{"compound": "Cs2NaRhCl6", "space_group": "Fm-3m", "method": "r2SCAN", "min. optical phonon freq. at Γ (imag. as negative) [1/cm]": 54.15, "average electronic part of the relative permittivity": 3.161, "n_avg (long-wavelength limit, mean over directions)": 1.778, "birefringence Δn (ne − no)": 0.000}
{"compound": "CuAl5", "space_group": "Pmmm", "method": "optPBE-vdW", "DOS within ~0.2 eV of EF [states/eV per atom]": 0.364}